Calculated properties

Crystal & Symmetry & System & Theory & Remark & Result & experimental value \\
\hline
Ag1 Ca1 F4 & I4/mcm, tetragonal & Cl-on-F substitution, 1 out of 16 & r2SCAN meta-GGA & doubtful: the average over energy may be far from the value at the Fermi level itself, and can even change the other way & DOS within ~0.4 eV of E_F 0.441 states/eV per atom & - \\
NbGeAs & P4/nmm & (100) surface, 5.3 Å film & r2SCAN meta-GGA & - & E_vac − E_F 4.6 eV & - \\
Bi1 K3 Nb2 O9 & P-3m1, trigonal & neutral K vacancy (site 2 of 2), 30-atom cell, μ_i = μ_i(pure element) & DFT (PBEsol) & - & defect formation enthalpy ΔH_f 4.5 eV & - \\
Pd1 Si2 Y3 Zn3 & P31m, trigonal & neutral Pd self-interstitial, 27-atom cell, μ_i = μ_i(pure element) & DFT (PBEsol) & - & defect formation enthalpy ΔH_f 1.3 eV & - \\
Cu1 Fe1 I4 & C2, monoclinic & neutral Cu vacancy, supercell size: 36 atoms & BEEF-vdW & doubtful & M_tot per cell 0.003 μ_B; largest atomic spin magnetic moment 3.379 μ_B & - \\
(100) Br2 Cl4 Pd1 Tl2 surface & I4/mmm, tetragonal & 6.9-Å-thick slab & SG4 & - & EA 5.8 eV & - \\
(11-20) Cd1 Pb3 S2 Se2 surface & R-3m, rhombohedral & 10.4-Å-thick slab & HSE06 hybrid DFT & - & average nearest-neighbor distance ⟨d_NN⟩ 2.707 Å; slab thickness d between the centres of the outermost atoms 8.839 Å; closest atom–atom distance 2.436 Å & - \\
(100) B-type lutetium(III) oxide surface & - & 11.2-Å-thick slab & r2SCAN meta-GGA & - & EA 1.7 eV & Lu2O3 (Ia-3): electron affinity 2 eV \\
CsVSe2 & C2/c & (001) surface, 10.6 Å film & DFT-LDA & - & largest atomic spin magnetic moment 2.253 μ_B & - \\
In2TeSe & Cm & sheet, 4 layers & MGGAC & doubtful & EA 4.0 eV & - \\
Al1 Ba4 Zn1 & P4/mmm, tetragonal & neutral Al self-interstitial, supercell size: 24 atoms & r2SCAN+SOC & - & DOS within ~0.4 eV of E_F 0.891 states/eV per atom & - \\
Co2 Ge4 Ti1 Zr2 & Cm, monoclinic & - & r2SCAN meta-GGA & - & volume 16 Å3/atom & - \\